First-principles data

crystal	symmetry	case	theory	remark	result
bare W(110)	-	reaction [C5H4N]* + Hf(MeCp)2Me(OMe) → Me* + [C5H4N]Hf(MeCp)2(OMe)* (Hf(MeCp)2Me(OMe) = methoxo(methyl)bis(methylcyclopentadienyl)hafnium) at a full inhibitor layer of pyridine (bound by pyridine → C5H4N* + ½ H2; 4.7 per nm²), less one molecule per cell,, 1.48 nm² cell, gas at 10 Pa	transition-state theory on optB88-vdW//r²SCAN+rVV10	not checked against measurements; from a constrained structure, not a true saddle; the top may be a constrained point on the way into the layer; with estimated vibrations	log10 of the forward rate constant from the adsorbed state (s⁻¹) at 250 °C -1.1
reaction Ru(C6H6)(chd)* → Ru(chd)* + C6H6* on Ru(0001) precovered with 5.0 O per nm²	-	1.59 nm² cell, chd: 1,3-cyclohexadiene	r²SCAN+rVV10//rev-vdW-DF2	the same calculation in rev-vdW-DF2 missed its lab check on clean surfaces' barriers; any barrier to entering the layer is left out; DFT didn't follow the whole path; the saddle is mainly another motion than the bond's breaking	saddle-point energy with respect to the gaseous reactant -0.78 eV
H-saturated Si(100)-2×1 (two H per dimer, one on each Si)	-	band of the Si-Cl stretch of Cl bonded to Si (mixed with the motion of the slab's own bonds; one mode per cell) at the reacting site after the step Si-H* + HfCl4 → Si-Cl* + HfHCl3, in-plane cell area of 1.2 nm²	rev-vdW-DF2	not checked against measurements; the product may have lower forms	IR intensity per cell with the field normal to the surface 24 km/mol
NH2 substituting for S in freestanding monolayer 2H-MoS2	-	-	hybrid DFT (HSE06)	a charge is only barely stable	stable charge state at midgap Fermi level 0.00 e; maximum stable charge state 1 e; q_min (stable charge states) -1 e
amorphous indium gallium zinc oxide with an atomic ratio of In:Ga:Zn = 1:1:4	-	O atom (neighbours Ga at 1.82 Å (which has 4 O), Zn at 1.97 Å (4 O), In at 2.08 Å (6 O)), pristine structure from quench run 4, 1 eV line broadening, absolute energy scale set by the measured peak of ZnO	r²SCAN with half a core hole	such values missed their lab check; a learned potential made the glass	rising-edge energy at 0.25 Mb in the O K-edge absorption spectrum 531.90 eV; O K-edge XAS centroid (528–548 eV) 538.86 eV; location of the 1st of 4 maxima in the O K-edge absorption cross-section 534.8 eV; O K-edge XAS peak position (peak 2 of 4) 537.2 eV; E_peak (O K-edge absorption, peak 3 of 4) 541.1 eV; position of the 4th of 4 absorption peaks at the O K edge 545.1 eV
(2×1)-reconstructed Si0.5Ge0.5(100) with each dimer atom capped by one Cl	-	reaction B2H6 → B2H5* + H*, 1.22 nm² periodic slab, gas held at 10 Pa	transition-state theory on r²SCAN+rVV10	this method missed its lab check on sticking probabilities; a lower path may exist; one random arrangement of the alloy; with estimated vibrations	log10 of the forward prefactor in s⁻¹ at 250 °C, with the adsorbed state as the initial state 11.0; log10 of the forward rate constant from the adsorbed state (s⁻¹) at 250 °C -7.3
zincblende GaAs	F-43m	Ni_Ga center, defect charge -1, spin moment 2 μB, concentration 1·10²⁰ cm⁻³, neglecting scattering by free electrons and holes	r²SCAN + T-matrix and Boltzmann transport	this method missed its lab check on dopants that give free carriers; the defect's scattering is probably a little low; leaves out scattering by the defect's spin or reorientation	mean defect scattering rate of 0.5 THz phonons 0.26 ns⁻¹; mean defect scattering rate of 1 THz phonons 11 ns⁻¹; mean defect scattering rate of 1.5 THz phonons 160 ns⁻¹; mean defect scattering rate of 2 THz phonons 44 ns⁻¹; mean defect scattering rate of 3 THz phonons 32 ns⁻¹; mean defect scattering rate of 4 THz phonons 7.3 ns⁻¹
alpha-Al2O3	R-3c	Zn_Al center, charge state -1, free-carrier scattering neglected, defect concentration 1 × 10²⁰ cm⁻³	PBEsol (partly with r²SCAN force constants) + T-matrix and Boltzmann transport	the same calculation in r2SCAN missed its lab check on dopants that give free carriers; the defect's scattering is probably a little low	mean defect scattering rate of 2 THz phonons 0.43 ns⁻¹; mean defect scattering rate of 3 THz phonons 4.1 ns⁻¹; mean defect scattering rate of 4 THz phonons 82 ns⁻¹; mean defect scattering rate of 6 THz phonons 120 ns⁻¹; mean defect scattering rate of 8 THz phonons 82 ns⁻¹; mean defect scattering rate of 12 THz phonons 100 ns⁻¹
polar orthorhombic (Pca21) ZrO2 with Be on 3.12% of the cation sites and compensating vacancies on 1.56% of the O sites	-	stress-free, one quasi-random Zr31BeO63 cell, single domain, axis 1 the long one and 3 along the polarization as counted from fluorite	r²SCAN+rVV10	not checked against measurements; uncertain, as one strain is very soft	piezoelectric strain coefficient d33 -4.6 pm/V; piezoelectric strain coefficient d31 -1.5 pm/V; piezoelectric strain coefficient d32 -3.8 pm/V; piezoelectric strain coefficient d15 -1.2 pm/V; piezoelectric strain coefficient d24 8.7 pm/V
AlN(10-10) with all Al on-top sites singly occupied by NH2 and all N on-top sites by H	-	band of the antisymmetric deformation of CH3 bonded to N (mixed with the antisymmetric deformation of CH3 bonded to C; scissor of CH2 bonded to C and N; 7 modes per cell) at the reacting site after the step N-H* + Hf(NEtMe)4 → N-Hf(NEtMe)3* + HNEtMe, in-plane cell area of 0.9 nm²	DFT (PBEsol)	not checked against measurements; the product may have lower forms	IR intensity per cell with the field normal to the surface 4.8 km/mol
Be + Mg system (two neutral atoms in free space)	-	lowest state found, referenced to the free atoms	scalar-relativistic LDA	not checked against measurements	interaction energy at a separation of 0.6 Å 100.3 eV; interaction energy at a separation of 0.7 Å 61.42 eV; interaction energy at a separation of 0.8 Å 39.81 eV; interaction energy at a separation of 0.9 Å 27.36 eV; interaction energy at a separation of 1 Å 19.82 eV; interaction energy at a separation of 1.1 Å 14.94 eV
amorphous phase of InGaZnO4 (270 K/ps quench)	-	In atom (neighbours O at 2.06, 2.07, 2.28, 2.29 and 2.40 Å; nearest metal Ga at 3.21 Å; 1.85 Å from the defect) at an O vacancy (charge +2; the missing O was bonded to 1 In, 1 Ga and 1 Zn; nearest metals In at 1.9 Å, Zn at 2.0 Å, Ga at 2.5 Å, Ga at 3.1 Å and Ga at 3.3 Å)	LAK ΔSCF on r²SCAN geometries	not checked against measurements; a learned potential made the glass; without the cell's charged background, about 0.2 eV higher per unit of positive charge	In 3d XPS binding energy shift vs. the mean over In atoms in the defect-free film 0.36 eV
2H-WS2	-	Co_W center	DD-RSH-CAM	-	distance between Co and its nearest neighbor S in the 0 charge state 2.42 Å; Co off-site displacement, q = 0 0.07 Å; distance between Co and its nearest neighbor S in the -1 charge state 2.43 Å; Co off-site displacement, q = -1 0.03 Å; distance between Co and its nearest neighbor S in the -2 charge state 2.42 Å; Co off-site displacement, q = -2 0.02 Å
zinc-blende InP	F-43m	vacancy of In next to a vacancy of P, charge +1, spin 1/2, about Cs symmetry, nucleus: P with 4 In at 2.56 Å, 4.09 Å from the atom with the most spin, mean of 2 alike	r²SCAN on HSE06 geometries	the isotropic part lacks core polarization	³¹P isotropic hyperfine interaction a_iso 33.0 MHz; ³¹P dipolar HFC A_dip (A∥ = A_iso + 2A_dip) 17.3 MHz
decomposition of adsorbed PF to F and P adatoms over nickel-terminated delta-Ni2Si(100) (lattice constants ordered b < a < c)	-	-	RPBE//rev-vdW-DF2	-	forward activation barrier from the adsorbed reactant 0.72 eV
clean Cu(111) surface	-	reaction Hf(NO3)4 → HfN4O12* (with its ring open) at a full inhibitor layer of butanethiol (bound by BuSH → C4H9S* + ½ H2; 6.1 per nm²), A = 1.48 nm² per cell	rev-vdW-DF2//r²SCAN+rVV10	not checked against measurements; a higher saddle may lie on the way; a surface atom is drawn up, over an unknown barrier; an unconfirmed saddle	transition-state energy referenced to the reactants at infinite separation 2.06 eV; activation barrier relative to the adsorbed state 2.73 eV
zinc-blende ZnS(110), with one H2S for each top Zn, a third of them split into SH and H	-	reaction S-H* + SiMe3(NMe2) → S-SiMe3* + HNMe2 (first ligand exchange), A = 1.22 nm² per surface cell	RPBE//r²SCAN+rVV10	r2SCAN+rVV10 missed its lab check on barriers; a barrierless path may exist; a higher saddle may lie on the way; a lower path may exist; the reference surface relaxed to a lower form; the saddle covers only a later part of the step	barrier height with respect to the start of the path 3.11 eV; apparent barrier referenced to separated reactants 3.21 eV; reverse barrier height with respect to the products in their adsorbed state 1.14 eV; effective energy barrier including the desorption step (largest climb from any state to any later state) 3.21 eV
Al(CH3CH(CH2)CH3)(iPr-amd) adsorbed on Al-terminated θ-CuAl2(001)	-	iPr-amd: N,N'-diisopropylacetamidinate	r²SCAN+rVV10//rev-vdW-DF2	the same calculation in rev-vdW-DF2 missed its lab check	formation energy referenced to solid Al and gas-phase CH4, NH3 and H2 8.11 eV
a 5-atom Al cluster on bare cubic TaN(100), distorted	-	unreacted with the surface	DFT (PBEsol)	the same calculation in r2SCAN+rVV10 missed its lab check; a larger cell may hold a lower, longer shape; a soft, vacancy-free slab, unlike the real crystal	energy of the heaped or upright form less the flat-lying form 0.14 eV
vapor-phase ligand metathesis of MoF6 with BH3 giving MoHF5 and BH2F	-	-	r²SCAN-D4//ωB97X-D3(BJ)	not checked against measurements	reaction enthalpy ΔHr (298 K) -10.4 kJ/mol
amorphous indium-gallium oxide (2:1 In:Ga)	-	Ga atom (bonded to 4 O; 3.36 Å from the defect) at an O vacancy holding one H (charge +1; as H on metal; the missing O was bonded to 1 In and 2 Ga; nearest metals Ga at 2.1 Å, Ga at 2.5 Å, In at 3.1 Å, Ga at 3.2 Å and Ga at 3.6 Å)	DFT (r2SCAN)	such values missed their lab check; a learned potential made the glass; the sign means little, as η is near 1	nuclear quadrupole coupling constant C_Q of ⁷¹Ga 17.2 MHz; EFG asymmetry parameter η 0.95
a 4-atom Sn cluster on bare β-Mo2N(001)	-	lowest form found, unreacted with the surface	RPBE	the same calculation in r2SCAN+rVV10 missed its lab check	cluster binding energy per atom vs. separated adatoms on the surface (positive = bound) -0.08 eV; energy to remove one atom from the cluster as an isolated adatom 0.01 eV; mean adsorption energy per atom relative to free atoms (positive = exothermic) 3.43 eV; reaction energy for dissociation into adsorbed fragments of 2 and 2 atoms 0.72 eV
Mo substituted at the Ta position in non-crystalline Ni50Ta50	-	mean across local environments, one per site	PBEsol on r²SCAN geometries	not checked against measurements; a learned potential made the glass; only 2 sites gave a value	ΔE_sub, reference: bulk Mo, bulk Ta 0.07 eV
HfO2 in the tetragonal P42/nmc phase with 3.12% tin substitution on the cation sublattice	-	zero stress, one Hf31SnO64 special quasirandom structure (SQS)	HSE06 on r²SCAN+rVV10 geometries	not checked against measurements	calculated bandgap (counting any defect levels) 5.97 eV
reaction in water with H2O2 and Sn(OH)3(OGa(OH)2(H2O)) as reactants and Ga(OH)2(OOH)(H2O) and Sn(OH)4 as products	-	solutes in molecular (undissociated) form, 1 M in pure water, implicit solvation only	DLPNO-CCSD(T)/CBS//B3LYP-D4 plus ωB97M-V/SMD solvation	checked against only a few measurements	reaction free energy at 25 °C 8.8 kJ/mol
amorphous indium gallium zinc oxide with an atomic ratio of In:Ga:Zn = 2:2:1	-	O atom (bonded to 1 In and 2 Ga; 3.78 Å from the defect) at interstitial H (charge -1; as H on metal; nearest metals In at 2.0 Å, Ga at 2.1 Å, In at 2.2 Å, Ga at 2.6 Å and Ga at 3.0 Å)	HSE06 on r²SCAN geometries	such values missed their lab check; a learned potential made the glass; usually not the lowest form at this charge	¹⁷O NMR quadrupolar coupling parameter C_Q 4.74 MHz
(010) facet of YF3	-	reaction Y* + F* + Ga(NMe2)3(g) → Y(NMe2)* + GaF(NMe2)2(g) at a top Y atom (originally bonded to 8 F), surface area of 1.66 nm² per cell	RPBE//r²SCAN+rVV10	not checked against measurements	energy of reaction for ligand uptake 1.11 eV
an adlayer of acac on Al/Ni-terminated NiAl(110)	-	1.64 nm² cell, acac: acetylacetonate	r²SCAN+rVV10//rev-vdW-DF2	not checked against measurements	Ē_f per adsorbate (θ = 0.6 nm⁻², zero of energy: CH4(g), H2O(g), H2(g)) 4.47 eV; Ē_f per adsorbate (θ = 1.2 nm⁻², zero of energy: CH4(g), H2O(g), H2(g)) 4.58 eV; Ē_f per adsorbate (θ = 1.8 nm⁻², zero of energy: CH4(g), H2O(g), H2(g)) 4.57 eV; Ē_f per adsorbate (θ = 2.4 nm⁻², zero of energy: CH4(g), H2O(g), H2(g)) 4.58 eV; Ē_f per adsorbate (θ = 3.0 nm⁻², zero of energy: CH4(g), H2O(g), H2(g)) 4.69 eV; Ē_f per adsorbate (θ = 3.7 nm⁻², zero of energy: CH4(g), H2O(g), H2(g)) 4.96 eV
bare bixbyite-type Sc2O3(111)	-	reaction Sc* + CF3COOH(g) → Sc(CF3COO)* + H* (on O) at a top Sc atom (originally bonded to 5 O), surface area of 1.67 nm² per cell	rev-vdW-DF2//r²SCAN+rVV10	not checked against measurements; a state may be metastable	energy of reaction for ligand uptake -2.30 eV
hydroxylated m-ZrO2(-111) with 4.5 bridging OH/nm²	-	reaction OH* + BuPO3H2 → O2P(OH)Bu* + H2O (BuPO3H2 = butylphosphonic acid), 1.33 nm² periodic slab, gas held at 10 Pa	transition-state theory on ωB97M-V//r²SCAN+rVV10	r2SCAN+rVV10 missed its lab check on sticking probabilities; an upper limit; includes a rearrangement of the surface; no saddle was found; with estimated vibrations	log10 of the site-normalised net rate (s⁻¹) at 150 °C, parallel reactions not considered 4.3; log10 of the site-normalised net rate (s⁻¹) at 250 °C, parallel reactions not considered 4.3; log10 of the site-normalised net rate (s⁻¹) at 350 °C, parallel reactions not considered 4.3; log10 of the site-normalised net rate (s⁻¹) at 450 °C, parallel reactions not considered 4.2
SrAlGe	P-6m2	structure optimized with r2SCAN	PBEsol + Boltzmann transport with a constant mean free path	not checked against measurements; the lattice has imaginary phonons at 295 K in one or more functionals	transverse ordinary magnetoresistance Δρ/ρ0 (three-axis mean, B × mean free path = 100 T·nm) 0.48 %; transverse ordinary magnetoresistance Δρ/ρ0 (three-axis mean, B × mean free path = 1000 T·nm) 22 %; three-axis-averaged longitudinal orbital magnetoresistance at Bλ = 100 T·nm 0.31 %; three-axis-averaged longitudinal orbital magnetoresistance at Bλ = 1000 T·nm 15 %
α-Si3N4	P31c	Mn_Si center, Wyckoff 6c, CN = 4 (N), d_avg = 1.74 Å	DFT (r2SCAN)	-	distance between Mn and its nearest neighbor N in the -2 charge state 1.96 Å; Mn off-site displacement, q = -2 0.12 Å